When LaLuP2 (No. 123) is calculated with PBEsol, the density is 6.596 g/cm³, the mean distance to the nearest neighbour is 2.863 Å, the lattice constant a is 4.065 Å, the lattice constant c is 5.726 Å and the mean distance from the Lu site to its 6 nearest neighbours is 2.870 Å.
When SnSiSe4 (No. 2) is calculated with r2SCAN+D3(BJ), the density is 5.343 g/cm³, the mean distance to the nearest neighbour is 2.524 Å and the mean distance from Si to its 6 nearest neighbours is 2.509 Å.
When Ca2CdBi2 (Cmc21) is calculated with PBEsol, the density is 6.755 g/cm³, the mean distance to the nearest neighbour is 3.034 Å, the lattice constant a is 4.734 Å, the lattice constant b is 17.53 Å, the lattice constant c is 7.233 Å and the mean distance from the Ca site to its first shell of neighbours is 3.468 Å.
When SnPb2SSeTe (No. 38) is calculated with HSE06, the density is 7.126 g/cm³, the mean distance to the nearest neighbour is 2.890 Å, the lattice constant a is 6.183 Å, the lattice constant b is 6.181 Å, the lattice constant c is 18.83 Å and the mean distance from Pb to its 6 nearest neighbours is 3.127 Å.
When Pd5In (No. 189) is calculated with r²SCAN, the density is 11.46 g/cm³, the mean distance to the nearest neighbour is 2.786 Å, the lattice constant a is 4.842 Å, the lattice constant c is 4.616 Å and the mean distance from the Pd site to its 12 nearest neighbours is 2.805 Å.
When LaTi2InC (No. 123) is calculated with r²SCAN, the density is 5.978 g/cm³, the mean distance to the nearest neighbour is 2.467 Å, the lattice constant a is 4.427 Å, the lattice constant c is 5.122 Å and the mean distance from the In site to its 12 nearest neighbours is 3.300 Å.
In the lab, YTaO4 (phase not stated) shows a density of 7.5 g/cm³ (Nb-activated phosphor). When yttrium tantalate (No. 125) is calculated with HSE06, the density is 7.652 g/cm³, the mean distance to the nearest neighbour is 1.962 Å, the lattice constant a is 5.341 Å, the lattice constant c is 5.078 Å and the mean distance from the Y site to its 6 nearest neighbours is 2.348 Å.
When Li2ZrP2 (No. 164) is calculated with r²SCAN, the density is 3.249 g/cm³, the mean distance to the nearest neighbour is 2.489 Å, the lattice constant a is 3.866 Å, the lattice constant c is 6.596 Å and the mean distance from the Li site to its 4 nearest neighbours is 2.486 Å.
We ran r²SCAN on Li3InAl2Te6 (I-4) and found that its density is 4.232 g/cm³, its mean distance to the nearest neighbour is 2.679 Å, its lattice constant a is 6.425 Å, its lattice constant c is 36.32 Å and its mean distance from the Te site to its 4 nearest neighbours is 2.731 Å.
When CaNiPb (No. 129) is calculated with r²SCAN, the density is 7.282 g/cm³, the mean distance to the nearest neighbour is 2.789 Å, the lattice constant a is 4.523 Å, the lattice constant c is 6.821 Å and the mean distance from the Pb site to its 4 nearest neighbours is 2.655 Å.
We ran r²SCAN on Ta3W2Nb (No. 35) and found that its density is 16.12 g/cm³, its mean distance to the nearest neighbour is 2.763 Å, its lattice constant a is 3.236 Å, its lattice constant b is 4.633 Å, its lattice constant c is 13.79 Å and its mean distance from the Nb site to its 8 nearest neighbours is 2.854 Å.
When YZr5Al4 (P4/mmm) is calculated with r²SCAN, the density is 5.231 g/cm³, the mean distance to the nearest neighbour is 2.983 Å, the lattice constant a is 3.059 Å, the lattice constant c is 22.15 Å and the mean distance from the Zr site to its first shell of neighbours is 2.984 Å.